DFT results

* amorphous InGaZnO4, O atom (bonded to 4 In; 3.52 Å from the defect) at interstitial H (charge +1; as a hydroxyl; nearest metals Ga at 2.4 Å, In at 2.5 Å, In at 2.7 Å, In at 2.9 Å and In at 3.0 Å): LAK on r2SCAN geometries (remark: such values missed their lab check; a learned potential made the glass) ¹⁷O C_Q -1.86 MHz